Simulation summary

At the r²SCAN level, Rb2CaMgSb2 (rubidium calcium magnesium antimonide) (P-4m2, #115) shows a lowest zone-center optical phonon frequency (negative if imaginary) of 58.03 cm-1, a ⟨ε_∞⟩ of 6.049 and a static refractive index n(0) averaged over directions of 2.459.

At the GGA-PBEsol level, K4SiGeP4 (I222) (+2% uniaxial strain along [001]) shows a V/N of 27 Å^3/atom.